DFT results

| Crystal | Space group | Case | Method | Remark | Energy of substitution [eV] |
|---|---|---|---|---|---|
| Ni₃Si | Pm3̄m | In substituting for Ni (In(Ni)), 1 in every 24 substituted | AM05 | doubtful: it includes the strain energy of another functional's geometry | 2.07 |
| Ba3Sr4O7 | Immm | S substituting for O (site 4 of 4), 1 in 14 | SevenNet-0 (machine-learned potential) | - | 1.73 |
| Ba2PdAg3Sb4 | P-4m2 | Cd substituting for Ag (4-fold site), 1 in 12 | r²SCAN | - | -0.15 |
| Sc₃RuGa₃Ge₂ | P31m | W substituting for Sc (W(Sc)), 1 in every 9 substituted | r²SCAN+SOC | - | 3.74 |
| InGaS₂Se | Cm | Br substituting for S (Br(S)) (next to 1 Ga and 2 In), 1 in every 12 substituted | PBEsol+D3(BJ) | doubtful: it includes the strain energy of another functional's geometry | 1.17 |
| chalcopyrite AgAlS₂ | I4̄2d | Pb substituting for Al (Pb(Al)), 1 in every 8 substituted | GGA-PBEsol | - | 2.96 |
| NbSn3S7Se | P3m1 | Ga substituting for Sn (site 3 of 3), 1 in 9 | LDA | doubtful: it includes the strain energy of another functional's geometry | 0.60 |
| MgTl₂MnF₆ | Fm3̄m | Cl substituting for F (Cl(F)), 1 in every 18 substituted | r²SCAN | - | 2.65 |
| In₂S | R3̄m | Cd substituting for In (Cd(In)) (3-fold site), 1 in every 16 substituted | PET-OMAD-S (machine-learned potential) | - | -0.07 |
| MoCr₄Pt | F4̄3m | Mn substituting for Cr (Mn(Cr)), 1 in every 16 substituted | GGA-PBEsol | - | -0.27 |
| La2MoO5 | I4/m | Nb substituting for Mo, 1 in 4 | vdW-DF-cx | doubtful: it includes the strain energy of another functional's geometry | -1.62 |
| Ba₂SnBi₂ | Cc | La substituting for Ba (La(Ba)) (7-fold site), 1 in every 12 substituted | GGA-PBEsol | - | 0.37 |
| NbMo₄ | I4/m | Ta substituting for Nb (Ta(Nb)), 1 in every 5 substituted | MS0 | doubtful: it includes the strain energy of another functional's geometry | -0.15 |
| PtAu₂Zn | P4/mmm | Ni substituting for Au (Ni(Au)), 1 in every 16 substituted | GGA-PBEsol | - | 0.09 |
| Hf₄SnS₇Se₃ | P3m1 | Bi substituting for Hf (Bi(Hf)) (site 3 of 4), 1 in every 12 substituted | MACE-MPA-0+D3(BJ) (machine-learned potential) | - | 4.56 |
| La3HfSb5 | P63/mcm | Y substituting for La, 1 in 12 | MACE-MPA-0 (machine-learned potential) | - | 0.66 |
| SnGeSSe₃ | P1̄ | Te substituting for Se (Te(Se)) (site 1 of 3), 1 in every 12 substituted | HSE06+D3(BJ) | doubtful: it includes the strain energy of another functional's geometry | 0.75 |
| Ag2CdGeS4 | Pna21 | Pb substituting for Ge, 1 in 4 | r²SCAN | - | 1.06 |
| Sb2AsS2 | C2/m | Si substituting for As, 1 in 6 | MACE-MPA-0+D3(BJ) (machine-learned potential) | - | 0.54 |
| MgCd₄HgTe₆ | Cm | Cl substituting for Te (Cl(Te)) (site 1 of 6), 1 in every 18 substituted | AM05 | doubtful: it includes the strain energy of another functional's geometry | 0.35 |
| Cd₅OS₄ | I4̄m2 | Te substituting for S (Te(S)) (site 2 of 2), 1 in every 12 substituted | r²SCAN+D3(BJ) | doubtful: it includes the strain energy of another functional's geometry | 1.02 |
| D88 Zr₅Si₃ | - | Pt substituting for Si (Pt(Si)), 1 in every 12 substituted | r²SCAN | - | 0.48 |
| Ni₃Sb₂As₂ | P2₁/c | Co substituting for Ni (Co(Ni)) (8-fold site), 1 in every 12 substituted | r²SCAN+rVV10 | doubtful: it includes the strain energy of another functional's geometry | 0.30 |
| TiSn₂PtS₈ | P3̄m1 | Bi substituting for Sn (Bi(Sn)), 1 in every 6 substituted | SG4 | doubtful: it includes the strain energy of another functional's geometry | 1.50 |
| Nb3Au | P4/mmm | Ag substituting for Au, 1 in 8 | MACE-MPA-0 (machine-learned potential) | - | 0.85 |
| Ag₅In₃ | Cmmm | Pt substituting for Ag (Pt(Ag)) (site 1 of 3), 1 in every 20 substituted | r²SCAN+SOC | doubtful: it includes the strain energy of another functional's geometry | -0.56 |
| TaWMo₃N₅ | P3m1 | Nb substituting for W (Nb(W)), 1 in every 4 substituted | GGA-PBEsol | - | -2.13 |
| Ca₂Rh₃P | R3̄m | Pd substituting for Rh (Pd(Rh)), 1 in every 12 substituted | GGA-PBEsol | - | -0.25 |
| Sr₂Pd₄InAs₃ | C222 | La substituting for Sr (La(Sr)), 1 in every 6 substituted | r²SCAN | - | -0.82 |
| Sr4As2Te | I41/amd | Sn substituting for As, 1 in 8 | LDA | doubtful: it includes the strain energy of another functional's geometry | 2.31 |
| CsHf₂Br₉ | P2/c | Se substituting for Br (Se(Br)) (site 2 of 5), 1 in every 36 substituted | vdW-DF-cx | doubtful: it includes the strain energy of another functional's geometry | 2.85 |
| Mg3CdTe4 | P-4m2 | Sb substituting for Te (next to 2 Cd and 2 Mg), 1 in 16 | AM05 | doubtful: it includes the strain energy of another functional's geometry | 1.97 |